4H-silicon carbide in P63mc, iron substituting for silicon (FeSi), 4H polytype, Si(h) site, q = +1, 1 unpaired electron, no phonon-carrier scattering, defect concentration 1×10²⁰ cm⁻³, directionally averaged | HSE06 (partly with r²SCAN force constants) + T-matrix and Boltzmann transport (remark: the same calculation in r2SCAN missed its lab check on dopants that give free carriers; the defect's scattering is probably a little low; leaves out scattering by the defect's spin or reorientation; from a small supercell, whose images affect the defect strongly) | lattice thermal conductivity at 300 K with defect scattering from force-constant changes only: 308 W m⁻¹ K⁻¹